DFT results

## Ag₂Al₇(112̄0) slab [P3̄1m], 10.2 Å thick layer
PBEsol results
work function: 4.20 eV

## RuCo3 [P-6m2], (11-20) surface, 3.8 Å film
PBEsol results
work function: 4.49 eV

## CaPdBi [F-43m], (110) surface, 7.1 Å film
PBEsol results
work function: 3.66 eV

## NbCoNiAl(110) slab [F4̄3m], 4.2 Å thick layer
r2SCAN results
work function: 4.50 eV

## Fe₈Co₂Si(100) slab [C2/m], 6.9 Å thick layer
r2SCAN results
work function: 4.39 eV

## AgAu₃Sn(110) slab [C2/c], 9.1 Å thick layer
HSE06 results
work function: 4.63 eV

## LaCuZnGa₂(100) slab [I4̄m2], 6.4 Å thick layer
HSE06 results
work function: 3.66 eV

## TiNbCN(110) slab [I4₁md], 4.6 Å thick layer
r2SCAN results
work function: 3.64 eV

## Y₄Ag₂ZnAl(101̄0) slab [R3̄m], 5.8 Å thick layer
HSE06 results
work function: 3.39 eV

## Fe₂CoPt₂Ni(110) slab [P4mm], 7.5 Å thick layer
PBEsol results
work function: 5.01 eV

## AuAg4 [R-3m], (10-11) surface, 9.9 Å film
HSE12s results
work function: 4.22 eV

## Ca₄PtAu(001) slab [C2/c], 10.9 Å thick layer
PBEsol results
work function: 2.96 eV

## Rh₃NiB₂(100) slab [C2/m], 16.4 Å thick layer
HSE06 results
work function: 4.91 eV

## Sr₂RhZn(112̄0) slab [R3m], 4.3 Å thick layer
HSE06 results
remark: doubtful
work function: 2.73 eV

## MoAl₄(100) slab [I4/m], 13.1 Å thick layer
HISS results
work function: 4.67 eV

## LaCo₂Ga₅(100) slab [Immm], 9.9 Å thick layer
HSE06 results
work function: 4.33 eV

## La2Cu6P3 [P-62m], (10-10) surface, 6.2 Å film
BEEF-vdW results
work function: 3.10 eV

## SrAs(112̄0) slab [P6̄m2], 7.2 Å thick layer
r²SCAN+SOC results
work function: 2.78 eV

## Pt₂Au(0001) slab [P3̄m1], 20.9 Å thick layer
r2SCAN results
work function: 5.90 eV

## NbFeNiGa(100) slab [I4̄m2], 7.7 Å thick layer
mBEEF results
work function: 4.35 eV

## Sc₂FePt(110) slab [P4/mmm], 9.0 Å thick layer
PBEsol+SOC results
work function: 3.60 eV

## Ta₄CN₃(112̄0) slab [P6̄m2], 4.4 Å thick layer
PBEsol results
work function: 4.21 eV

## TiZnGa, (112̄0) surface slab, thickness of about 8 Å, with substitution of the outermost Ga by In
HSE06 results
work function: 4.55 eV

## Ba₅Sr₂Au₂(112̄0) slab [P3̄m1], 4.5 Å thick layer
PBEsol results
work function: 2.32 eV

## Ca₂RhN₂(001) slab [I4/mmm], 18.4 Å thick layer
LDA results
work function: 2.93 eV

## Co₃Ni(001) slab [Pmmn], 12.8 Å thick layer
r²SCAN+rVV10 results
work function: 4.88 eV

## CaZn(112̄0) slab [R3̄m], 6.5 Å thick layer
r2SCAN results
work function: 3.22 eV

## FeNb₂S₆, Fe_Nb⁰ in a sheet, supercell size: 27 atoms
PBEsol results
work function: 5.59 eV

## RhInBi(110) slab [F4̄3m], 6.8 Å thick layer
LDA results
work function: 4.35 eV

## SrPtZn(100) slab [P4/nmm], 10.8 Å thick layer
r²SCAN+SOC results
work function: 3.02 eV

## CaAg₄Zn₂(101) slab [I4/mmm], 12.5 Å thick layer
HISS results
work function: 4.09 eV

## Sc₃RhAl₃Sn₂, (101̄0) surface slab, film thickness ~12 Å, plane indexed on the ordered lattice
r2SCAN results
work function: 3.73 eV